Simulation summary

With r²SCAN on r²SCAN+rVV10 geometries, we obtain for an O atom (in ClMoO2; bonded to Mo, and to Hf of the surface; one of 2 alike) of the adsorbed product of the step O-H* + MoO2Cl2 → O-MoO2Cl* + HCl on hydroxylated m-HfO2(-111) with terminal and bridging OH coverages of 2.3 and 2.3 nm⁻² (adsorbed at a surface density of 0.76 × 10¹⁴ per cm²) (remark: the product may have lower forms) an atoms-in-molecules (AIM) charge on O in the ground state of -0.99 e, a net Bader charge of the core-ionized oxygen atom, core-hole charge included of -0.65 e and a Bader electrons gained by the adsorbate upon core-hole creation (overestimates the charge transfer) of 0.37. With r²SCAN, we obtain for a complex of oxygen-site sulfur and silicon-site magnesium in α-quartz silicon dioxide (P3221) (net charge -2 e) an average Bader charge of 2 O atoms 2.4 Å from the defect center of -1.58 e, a Bader effective charge of an individual O atom at a distance of 2.6 Å from the defect center of -1.59 e, a Bader effective charge of an individual Si atom at a distance of 2.6 Å from the defect center of 3.08 e, a Bader effective charge of an individual Si atom at a distance of 3.1 Å from the defect center of 3.20 e, a Bader effective charge of an individual O atom at a distance of 3.2 Å from the defect center of -1.62 e and a Bader effective charge of an individual O atom at a distance of 3.3 Å from the defect center of -1.62 e. Calculations on oxygen-site tellurium in alpha-aluminium oxide (charge 0, atom: O with 4 Al at 1.80 to 2.25 Å, 2.8 Å from the defect) with r²SCAN yield a QTAIM atomic charge of O in the ground state of -1.67 e and an O Bader charge variation ΔQ with respect to the perfect lattice of 0.00 e. Calculations on a complex of a vacant indium site and indium-site tungsten in InGaZnO4 (indium gallium zinc oxide) (P2/m) (row-ordered Ga/Zn, charge state 0, at two In sites, one coordinated by 6 O (2.15–2.21 Å), the other by 6 O (2.17–2.23 Å)) with r²SCAN yield an average Bader charge of 2 O atoms 1.5 Å from the defect center of -1.10 e, an average Bader charge of 2 O atoms 2.6 Å from the defect center of -1.23 e, a Bader effective charge of an individual O atom at a distance of 2.8 Å from the defect center of -1.26 e, a Bader effective charge of an individual In atom at a distance of 2.8 Å from the defect center of 1.94 e, a Bader effective charge of an individual O atom at a distance of 2.9 Å from the defect center of -1.26 e and an average Bader charge of 2 O atoms 3.5 Å from the defect center of -1.29 e. Calculations on a surface O atom (bonded to 3 Mo, and to Si of the adsorbate; 0.3 Å above the adsorbate-free surface's top heavy atom) beside reacted SiH3(NiPr2) (split into C6H16NSi (on O) and H (on Mo)) on Mo(110), with half a layer of O in threefold hollows (2×1) (coverage 0.89 per nm²) with r²SCAN on r²SCAN+rVV10 geometries (remark: other products may be lower) yield an atoms-in-molecules (AIM) charge on O in the ground state of -1.43 e and a net Bader charge of the core-ionized oxygen atom, core-hole charge included of -0.92 e.